Calculated properties

Calculations on UTiO5 (C2/c, No. 15) with r2SCAN shifted to the HSE06 gap with spin–orbit coupling yield a refractive index extrapolated to infinite wavelength of 2.32, a high-frequency relative permittivity of 5.37, an optical constant n at 589 nm of 2.44, a long-wavelength refractive-index anisotropy of 0.083, a Δn at 589 nm of 0.149 and an Abbe number V_d of 14.
Calculations on CsFeI3 (C2/c) with r2SCAN+U+rVV10 shifted to the HSE06 gap yield a refractive index extrapolated to infinite wavelength of 2.01, a high-frequency relative permittivity of 4.06, an optical constant n at 589 nm of 2.09, a long-wavelength refractive-index anisotropy of 0.046, a Δn at 589 nm of 0.061 and an Abbe number V_d of 18.
With r2SCAN+U+rVV10 shifted to the HSE06 gap, we obtain for MnV5Cl12 (C2/m, No. 12) a refractive index extrapolated to infinite wavelength of 1.87, a high-frequency relative permittivity of 3.51, an optical constant n at 589 nm of 1.91, a long-wavelength refractive-index anisotropy of 0.076, a Δn at 589 nm of 0.088 and an Abbe number V_d of 35.
With r2SCAN+rVV10 shifted to the HSE06 gap, we obtain for Ra2PoO (P4/nmm, No. 129) a refractive index extrapolated to infinite wavelength of 2.32, a high-frequency relative permittivity of 5.37, an optical constant n at 589 nm of 2.51, a long-wavelength refractive-index anisotropy of 0.070, a Δn at 589 nm of 0.123 and an E_onset (direct absorption, α = 1/μm) of 2.61 eV.